Simulation summary

compound	symmetry	case	functional	remark	ionization energy [eV]
ordered GaTe0.5Se0.5	P3m1	sheet, 1 layer	revPBE+D3(BJ)	doubtful	5.2
4H-SiC	P63mc	(10-10) surface, 10.7 Å film, hydrogen-capped	HSE06	-	5.6
PbSnSSe	R3m	(11-20) face, 8.4 Å film	GGA-PBEsol	-	4.5
TiSSe	P63mc	sheet, 3 layers	PBE+D3(BJ)	doubtful	6.1